DFT results

We ran a hydrogen-like model (on r2SCAN+rVV10's band mass) on Ga in an interstitial position (Gaᵢ) in Bi₄Te₃Se₃ [R3m] (remark: a hydrogen-like estimate) and found that its donor ionization energy is 0.00 eV.
When Mn on the Si site (MnSi) in Cd₂SnSiP₄ [I4̄] is calculated with r2SCAN, against HSE06's band edges, the donor ionization energy is 1.44 eV, the acceptor charge transition level referenced to the VBM is 0.79 eV, the ionization energy of the deepest defect level, measured from the nearer band edge is 0.79 eV, the peak emission energy E_em of the defect is 0.99 eV and the classical capture barrier is 1.44 eV.
When S in an interstitial position (Sᵢ) in Hg₃CdTe₄ [P4̄3m] is calculated with r2SCAN+rVV10, against HSE06's band edges, the donor ionization energy is 0.30 eV and the ionization energy of the deepest defect level, measured from the nearer band edge is 0.03 eV.
We ran r2SCAN, against HSE06's band edges on Fe on the Al site (FeAl) in alpha-Al₂O₃ and found that its donor ionization energy is 6.21 eV, its acceptor charge transition level referenced to the VBM is 4.58 eV, its ionization energy of the deepest defect level, measured from the nearer band edge is 3.52 eV, its peak emission energy E_em of the defect is 3.48 eV and its classical capture barrier is 2.76 eV.
We ran r2SCAN, against HSE06's band edges on Pd on the In site (PdIn) in wurtzite InP [P6₃mc] and found that its donor ionization energy is 1.25 eV, its acceptor charge transition level referenced to the VBM is 0.72 eV and its ionization energy of the deepest defect level, measured from the nearer band edge is 0.70 eV.
When Cu in an interstitial position (Cuᵢ) in hexagonal CdSe is calculated with a hydrogen-like model (on r2SCAN's band mass) (remark: a hydrogen-like estimate), the donor ionization energy is 0.02 eV and the ionization energy of the deepest defect level, measured from the nearer band edge is 0.02 eV.
When interstitial Na in ilmenite-type ZnTiO3 [R-3] is calculated with r2SCAN, against HSE06's band edges, the donor ionization energy is 0.83 eV and the ionization energy of the deepest defect level, measured from the nearer band edge is 0.83 eV.
When Ag in an interstitial position (Agᵢ) in ScGa₃N₄ [Cm] is calculated with a hydrogen-like model (on r2SCAN's band mass) (remark: a hydrogen-like estimate), the donor ionization energy is 0.02 eV.
When In on the Si site (InSi) in MgCdSi₂P₄ [I4̄] is calculated with r2SCAN, against HSE06's band edges, the donor ionization energy is 1.87 eV, the acceptor charge transition level referenced to the VBM is 0.24 eV and the ionization energy of the deepest defect level, measured from the nearer band edge is 0.24 eV.
We ran r2SCAN, against HSE06's band edges on Fe on Sc's site in YSc3O6 [Ia-3] and found that its donor ionization energy is 4.17 eV, its acceptor charge transition level referenced to the VBM is 3.52 eV and its ionization energy of the deepest defect level, measured from the nearer band edge is 1.89 eV.
We ran r2SCAN, against HSE06's band edges on F in an interstitial position (Fᵢ) in Hf₃ZrO₈ [P1̄] and found that its donor ionization energy is 3.85 eV, its acceptor charge transition level referenced to the VBM is 1.66 eV and its ionization energy of the deepest defect level, measured from the nearer band edge is 1.66 eV.
We ran r2SCAN, against HSE06's band edges on Fe in an interstitial position (Feᵢ) in Bi₂O₂(SO₄) [C2/c] and found that its donor ionization energy is 1.23 eV, its acceptor charge transition level referenced to the VBM is 3.23 eV and its ionization energy of the deepest defect level, measured from the nearer band edge is 1.27 eV.
We ran r2SCAN, against HSE06's band edges on Si on S's site in Cu2Al2Se3S [C2] and found that its donor ionization energy is 1.81 eV, its acceptor charge transition level referenced to the VBM is 1.29 eV, its ionization energy of the deepest defect level, measured from the nearer band edge is 1.17 eV, its peak emission energy E_em of the defect is 1.14 eV and its classical capture barrier is 2.11 eV.
We ran r2SCAN, against HSE06's band edges on Co on the Si site (CoSi) in 3C-SiC [F4̄3m] and found that its donor ionization energy is 0.81 eV, its acceptor charge transition level referenced to the VBM is 1.84 eV and its ionization energy of the deepest defect level, measured from the nearer band edge is 0.81 eV.
We ran r2SCAN, against HSE06's band edges on Al on the Cu site (AlCu) in CuAl₃P₂Se₂ [P4̄m2] and found that its donor ionization energy is 0.30 eV and its ionization energy of the deepest defect level, measured from the nearer band edge is 0.30 eV.
When O on N's site in Si2ON2 [Cmc21] is calculated with r2SCAN, against HSE06's band edges, the donor ionization energy is 2.02 eV, the acceptor charge transition level referenced to the VBM is 4.59 eV and the ionization energy of the deepest defect level, measured from the nearer band edge is 2.02 eV.